Calculated properties

crystalline InGaZnO4 (R3m) containing 7.7×10²⁰ cm⁻³ of substitutional Sn on 6.25% of the Ga positions, Ga/Zn layer-ordered crystal, periodic neutral dopants, pristine r2SCAN cell, no SOC / TASK on r2SCAN geometries (remark: the same calculation in HSE06 missed its lab check) / optical effective mass along c (undoped host with as many electrons in rigid bands): 0.414 m_e / optical effective mass perpendicular to c (undoped host with as many electrons in rigid bands): 0.396 m_e
AlN, Pd-on-Al substitution, defect conc. 1E20/cm³, zero charge, 3 unpaired e⁻, directional avg. / HSE06 (partly with r2SCAN force constants) + T-matrix and Boltzmann transport (remark: the same calculation in r2SCAN missed its lab check; leaves out scattering by the defect's spin or reorientation) / lattice thermal conductivity at 300 K (free paths limited by boundaries to 20 nm): 29.2 W/(m K) / lattice thermal conductivity at 300 K (free paths limited by boundaries to 100 nm): 60.1 W/(m K) / lattice thermal conductivity at 300 K (free paths limited by boundaries to 1000 nm): 91.4 W/(m K)
Al0.67Sc0.33N:Ga (16.7 cat%), layered hexagonal structure with the layers fixed flat, ε_xx = ε_yy = 0% referred to the wurtzite phase's (0001) plane, one SQS realization, Al24Sc16Ga8N48 / HSE06 on r2SCAN+rVV10 geometries (remark: not checked against measurements) / highest filled level relative to the wurtzite film's (aligned at the anions): 1.33 eV / lowest empty level relative to the wurtzite film's (aligned at the anions): -0.52 eV
bixbyite In2O3 (Ia-3), Ru on In's site, charge +2, spin 3/2, on the In site with 6 O at a mean 2.18 Å, about S6 symmetry, nucleus: In with 6 O at 2.10 to 2.33 Å, 3.36 Å from the atom with the most spin, mean of 6 alike / DD-PBE0 on HSE06 geometries (remark: the sign means little, as η is near 1) / quadrupole coupling eQVzz/h of ¹¹⁵In: 175 MHz
rutile TiO2, (111) film at +0.5% biaxial strain, space group C2/c / HSE06 on r2SCAN+rVV10 geometries (remark: not checked against measurements; its symmetry isn't settled) / theoretical band gap: 3.40 eV
monoclinic HfO2 (P21/c), As on O's site, on the O site with 3 Hf neighbours at a mean 2.08 Å, net spin 1 μB at charge 0 and 0 μB at charge -1 / HISS (remark: one charge is never the lowest (negative U); such values missed their lab check) / emission width at 0 K (electron capture at charge 0): 0.51 eV
diffusion of the Ti self-interstitial along the (011) twin boundary in C54 TiSi2, a < b < c / DFT (r2SCAN) (remark: not checked against measurements) / segregation energy from the same defect in bulk TiSi2 (negative if bound): -1.57 eV
Ru(C2H4)Cl3 on Al-terminated RuAl(100) / optB88-vdW//rev-vdW-DF2 (remark: the same calculation in rev-vdW-DF2 missed its lab check; the program warned about an electronic state) / formation energy (against Ru(s), CH4(g), HCl(g) and H2(g)): -3.03 eV
one H2 molecule on a suspended pristine bilayer of hexagonal SiO2 / RPBE-D3(0) on r2SCAN+rVV10 geometries (remark: r2SCAN+rVV10 missed its lab check on the few such cases measured; partly strain, at r2SCAN+rVV10's lattice constant) / energy relative to the free gas (at the transition state for passing through): 0.173 eV / barrier to pass through the sheet from its physisorption well: 0.253 eV / barrier from its well within the opening to the highest point of its way through: 0.277 eV
α-Al2O3, C-on-Al substitution complexed with a vacancy on the Al sublattice, charge +2, spin 2, about C1 symmetry, nucleus: O with 4 Al at 1.86 to 2.06 Å, 2.41 Å from the atom with the most spin / r2SCAN on HSE06 geometries (remark: the ground state is unsure; in a test radical the isotropic part was over 25% off the all-electron value) / isotropic ¹⁷O hyperfine coupling a: -8.32 MHz / axial ¹⁷O hyperfine coupling b (A∥ = a + 2b): -7.56 MHz
H-free amorphous silicon oxycarbide (9% C) with one extra Ca atom, net charge 0, mean of per-cell minimum-energy sites / DFT (r2SCAN) (remark: not checked against measurements; the glass is a bond-switching model) / solution energy (against bulk Ca): -1.67 eV / solution energy (against a free Ca atom): -3.77 eV
one zinc atom incorporated on the niobium sublattice of NbSi2 at 4.1 Å below the silicon-terminated (10-12) face / BEEF-vdW on rescaled rev-vdW-DF2 geometries (remark: the same calculation in rev-vdW-DF2 missed its lab check on pure metals) / substitution energy (Zn taken from solid Zn, Nb returned to solid Nb): 3.70 eV
Ge-O bond breaking by HCl(aq) in GeO2 modeled as a GeCl(OH)2-OGeH3 cluster, 1 M pre-complexed etchant, +3 explicit H2O, associative route / PBE0-D3(BJ)/SMD//B3LYP-D4 (remark: this method missed its lab check) / Gibbs energy barrier at 25 °C (largest rise from the reactants or any minimum reached first): 35.8 kJ/mol / log10 of the Eyring rate per bond in s⁻¹ (25 °C, 1 mol/L of preassociated etchant): 6.5
gas-phase oxidative addition Ru(cod)(CO)2 + SiH4 → RuH(SiH3)(cod)(CO)2, cod: 1,5-cyclooctadiene / r2SCAN-D4//ωB97X-D3(BJ) (remark: the same calculation in ωB97M-V missed its lab check on transition metals' reaction enthalpies; the path may end in a higher isomer of the product) / reaction enthalpy at 298 K: -110.1 kJ/mol
β-Si3N4, B-on-Si substitution complexed with antisite Si on the N sublattice, charge +2, C1 symmetry, local vibrational mode: the highest of 2, mainly a stretch of N-B / DFT (r2SCAN) / isotope shift of the harmonic wavenumber (¹⁰B in place of ¹¹B at the defect's B): 35.5 cm-1 / isotope shift of the harmonic wavenumber (¹⁵N in place of ¹⁴N at an N 1.44 Å from the defect's B): -11.5 cm-1
reaction H2* → 2 H* on Ru(0001) precovered with 2.0 tmm per nm², 1.02 nm² cell, tmm: trimethylenemethane / rev-vdW-DF2 (remark: not checked against measurements) / reaction energy (each species adsorbed separately): -0.82 eV
amorphous 2:1:1 indium-gallium-zinc oxide, O atom (bonded to 2 In and 1 Zn; to 3 In and 1 Zn without the defect; 3.14 Å from the defect) at an O vacancy (charge 0; the missing O was bonded to 3 In and 1 Zn; nearest metals Zn at 1.8 Å, In at 1.9 Å, In at 2.1 Å, In at 2.2 Å and In at 3.6 Å) / HSE06 on r2SCAN geometries (remark: such values missed their lab check; a learned potential made the glass; includes a lasting rearrangement of the glass) / quadrupole coupling C_Q of ¹⁷O: 4.82 MHz
rutile SnO2 (P42/mnm), Mg on Sn's site, charge 0, spin 1, about C2v symmetry, nucleus: Sn with 6 O at 2.05 to 2.08 Å, 4.82 Å from the atom with the most spin, mean of 4 alike / hybrid DFT (HSE06) (remark: the isotropic part lacks core polarization) / isotropic ¹¹⁹Sn hyperfine coupling a: 6.73 MHz / axial ¹¹⁹Sn hyperfine coupling b (A∥ = a + 2b): -0.38 MHz
Ni_Ir in IrAl(110) (Al/Ir-terminated, site depth 0.3 Å) / rev-vdW-DF2 / height of Ni above the clean surface's top atoms: -0.32 Å / displacement of Ni from the lattice site: 0.06 Å / distance from Ni to the nearest Al: 2.44 Å / distance from Ni to the nearest Ir: 2.90 Å / Bader charge of Ni: -0.83 e / largest displacement of a host atom: 0.05 Å
gaseous Si(iPr)F3, name: trifluoro(isopropyl)silane / CCSD(T)//ωB97X-D3(BJ) (remark: not checked against measurements) / vertical ionization energy: 11.55 eV / adiabatic ionization energy: 10.38 eV
Si–N bond-breaking reaction between H3PO4 and Si(NHSiH3)3-NH2 (silicon nitride in the cluster approximation) under aqueous conditions, 3 additional explicit H₂O, etchant at 1 mol L⁻¹, associative reaction path / B3LYP-D4/C-PCM (remark: this method missed its lab check; ωB97M-V's Si-N barriers are far below those from measured etch rates) / Gibbs energy rise at 25 °C (between the two points that set ωB97M-V's barrier): 12.8 kJ/mol
Cu (Fm-3m), free-standing 0.72 nm thick (100) film, 4 atomic layers, with 7.8 Cl atoms/nm² adsorbed in an ordered layer on the top face / PBEsol on rescaled r2SCAN geometries / density of states at the Fermi level (per atom of the conductor): 0.362 states/(eV atom)
the gas-phase dissociative ionization e⁻ + CHF=CH → C2HF + H⁺ + 2 e⁻, parent molecule: 2-fluorovinyl radical / ωB97M-V//ωB97X-D3(BJ) (remark: not checked against measurements) / thermochemical threshold energy at 0 K: 15.50 eV
gas-phase protolysis Al(N(CH3)2)3 + HI → Al(N(CH3)2)2I + HN(CH3)2 / ωB97M-V//ωB97X-D3(BJ) / reaction enthalpy at 298 K: -67.1 kJ/mol / Gibbs energy of reaction at 100 °C and 1 bar: -81.1 kJ/mol / Gibbs energy of reaction at 200 °C and 1 bar: -84.8 kJ/mol / Gibbs energy of reaction at 300 °C and 1 bar: -88.2 kJ/mol / Gibbs energy of reaction at 400 °C and 1 bar: -91.6 kJ/mol